First-principles data

* triclinic C15H13NO7S [No. 2]: r2SCAN+rVV10 absolute value of the nuclear quadrupole coupling constant of sulfur 15.3 MHz, highest zero-field quadrupole resonance frequency of the S nuclei 7.71 MHz
* RuBrCl5 [C2/c]: r2SCAN+rVV10 absolute value of the nuclear quadrupole coupling constant of bromine 918 MHz, highest zero-field quadrupole resonance frequency of the Br nuclei 459 MHz